DFT results

Task: estimate the DFT-PBEsol result for MgCd2HgSe4 [I-42m] (remark: doubtful).
Answer: relative permittivity ε_r (electronic contribution, averaged over directions) 7.933 and long-wavelength index of refraction (isotropic average) 2.817

Experiment gives CaSnO3 (orthorhombic perovskite) a band gap of 4.4 eV.
Q: What does TPSSh give for post-perovskite calcium metastannate?
A: The calculated energy band gap is 3.67 eV.

Q: What does DFT-r2SCAN give for tetragonal WTi2Zr [P4/mmm]?
A: The in-plane ρλ product is 5.662 10⁻¹⁶ Ω m² and the ρλ along the c-axis is 11.62 10⁻¹⁶ Ω m².

Task: estimate the DD-RSH-CAM result for rhombohedral Zr3SeS5 [R3] ((0001)-plane biaxial strain: -0.5%).
Answer: calculated E_g^dir 2.273 eV

Q: What does DFT-PBEsol give for tetragonal PbSrP [P4/nmm] (under 3 GPa) (remark: without LO-TO splitting)?
A: The top zone-centre optical mode is 334 cm^-1.

Q: What does LDA+U give for orthorhombic Pt3CoO6 [Cmmm] (remark: not the ground state)?
A: The largest local spin magnetic moment μ_spin is 2.700 Bohr magnetons.

Task: estimate the DFT-r2SCAN result for cubic AgLiNaAs [F-43m].
Answer: volume 17.4 Å^3/atom

Q: What does DFT-r2SCAN give for rhombohedral Al4GaAsSb4 [R3m] ((0001)-plane biaxial strain: -3%) (remark: without LO-TO splitting)?
A: The top zone-centre optical mode is 372 cm^-1.

Task: estimate the DFT-PBEsol result for trigonal Ga2Cu2ScY [P-3m1] (under 3 GPa).
Answer: lowest ω_opt(Γ) (< 0 if imaginary) 86.71 cm^-1

Task: estimate the DFT-PBEsol result for rhombohedral SnCu3Ca2 [R-3m] (in the unit cell of Ca2Pt3Sn).
Answer: electronic density of states near the Fermi level (within about 0.2 eV) 0.438 states/eV per atom, direction-averaged ω_p 4.747 eV, bare in-plane plasma frequency ω_p,ab 4.246 eV, unscreened plasma frequency along c 5.617 eV, (ρλ)_avg over directions 15.48 10⁻¹⁶ Ω m² and in-plane ρλ product 18.34 10⁻¹⁶ Ω m²

Q: What does DFT-HSE06 give for AuNCO [Cmcm]?
A: The calculated E_g^dir is 2.268 eV.

Q: What does r²SCAN+rVV10 give for trigonal Ge2As2Te5 [P-3m1] ((10-10) plane strained biaxially by -2.4%, remaining dimensions unchanged)?
A: The lowest ω_opt(Γ) (< 0 if imaginary) is -73.56 cm^-1.

Q: What does HSE06+BSE give for monoclinic NaYO2 [C2/m]?
A: The binding energy of the first direct exciton is 0.846 eV, the lowest optically allowed excitonic transition energy is 5.120 eV and the refractive index n at 589 nm with electron-hole interaction is 2.003.

Q: What does DFT-r2SCAN give for RuCu2 [P-3m1]?
A: The crystal density is 10.21 g/cc, the average distance from each atom to its closest neighbor is 2.549 Å, the lattice parameter a is 2.596 Å, the unit-cell parameter c is 6.359 Å and the mean distance between the ruthenium site and the 12 closest atoms is 2.613 Å.

As measured, unstrained ZnO (wurtzite, P63mc) has a band gap of 3.2 eV.
Q: What does DFT-HSE06 give for B4 zinc monoxide ((11-20)-plane biaxial strain: +0.8%)?
A: The calculated energy band gap is 2.29 eV.

Q: What does DSH+SOC give for triclinic MoLuO4Cl [P-1] ((001)-plane biaxial strain: +1%)?
A: The calculated E_g^dir is 5.642 eV.

Task: estimate the AM05 result for monoclinic Cd2CaC3N6 [C2/m].
Answer: hole eff. mass (directional harmonic avg.) 1.348 m_e and mixing energy relative to CdCN2 and CaCN2 in the R-3m structure -1.677 meV per atom

Task: estimate the DFT-HSE06 result for rhombohedral Na2CsSb [R3m].
Answer: average electron effective mass 0.16 m_e

Task: estimate the PET-MAD-S 1.6 (machine-learned potential) result for orthorhombic Li3Cl2At [Imm2] ((001)-plane biaxial strain: -1.2%).
Answer: volume 24.7 Å^3/atom

Q: What does optB86b-vdW give for orthorhombic RuFePd2Sr2Ge4 [C222]?
A: The electronic density of states near the Fermi level (within about 0.4 eV) is 0.555 states/eV per atom.

Q: What does DFT-HSE06 give for NiAs-type TiSe [P63/mmc] (-1% biaxial strain in the (11-20) plane) (remark: without LO-TO splitting)?
A: The top zone-centre optical mode is 289 cm^-1.

Task: estimate the DFT-HSE06 result for Al4AsTe3 [I4/mmm].
Answer: calculated energy band gap 0.00 eV

Q: What does PET-OMat-S (machine-learned potential) give for monoclinic AuCsTe2Se [C2/c]?
A: The Hill shear modulus is 4.16 GPa, the polycrystalline Young's modulus (Hill) is 11.05 GPa, the highest phonon frequency at q = 0 for the cell used in the calculation is 182.5 cm^-1, the mixing energy relative to CsAuSe3 and CsAuTe3 in the C2/c structure is 5.461 meV per atom, the Poisson's ratio (Voigt–Reuss–Hill average) is 0.330 and the longitudinal sound speed in the polycrystalline material is 1.727 km s⁻¹.

Task: estimate the DFT (LDA) result for NaGaSnO4 [I-4].
Answer: average electron effective mass 0.37 m_e

Task: estimate the RPA@r²SCAN result for tetragonal NbTiSb [I4mm].
Answer: ΔH_f -0.40 eV per atom

Q: What does DFT-PBEsol give for hexagonal Mo3Ti3Ge2Si [P-62m] (remark: without LO-TO splitting)?
A: The top zone-centre optical mode is 456 cm^-1.

Task: estimate the DFT-r2SCAN result for monoclinic Ca4PAsBr2 [P2/m].
Answer: lowest ω_opt(Γ) (< 0 if imaginary) 64.38 cm^-1, relative permittivity ε_r (electronic contribution, averaged over directions) 5.187 and long-wavelength index of refraction (isotropic average) 2.277

Q: What does DFT-r2SCAN give for rhombohedral Y2GaInN4 [R3m] (remark: doubtful)?
A: The relative permittivity ε_r (electronic contribution, averaged over directions) is 6.849 and the long-wavelength index of refraction (isotropic average) is 2.617.

Q: What does DFT (LDA) give for Bi2O2Se [I4/mmm] (+3% biaxial strain in the (100) plane) (remark: doubtful: the gap is so narrow that the bands may be crossed or inverted)?
A: The calculated E_g^dir is 0.988 eV.

Task: estimate the DFT-r2SCAN result for orthorhombic CuAg5 [Pmmm] (remark: without LO-TO splitting).
Answer: top zone-centre optical mode 172 cm^-1

Q: What does LAK give for 3R-tantalum disulphide [R3m] (-1% uniaxial strain parallel to [0001])?
A: The electronic density of states near the Fermi level (within about 0.2 eV) is 0.729 states/eV per atom and the mean Fermi velocity ⟨v_F⟩ is 2.734 10⁵ m/s.

Q: What does DFT-PBEsol give for tetragonal RhV4 [I4/m] (in the unit cell of Ta4Rh)?
A: The calculated energy band gap is 0.00 eV.